According to r²SCAN, Pd2CuBi [Fm-3m] has an interband contribution to ε2 at 0.5 eV of 44, an interband contribution to ε2 at 0.75 eV of 33, an interband contribution to ε2 at 1 eV of 20, an interband contribution to ε2 at 1.25 eV of 16, an interband contribution to ε2 at 1.5 eV of 11 and an interband contribution to ε2 at 2 eV of 10.

According to r²SCAN, tetragonal Ti2Nb2Ir [I4/mmm, No. 139] has an interband contribution to ε2 at 0.5 eV of 80, an interband contribution to ε2 at 0.75 eV of 67, an interband contribution to ε2 at 1 eV of 54, an interband contribution to ε2 at 1.25 eV of 55, an interband contribution to ε2 at 1.5 eV of 49 and an interband contribution to ε2 at 2 eV of 26.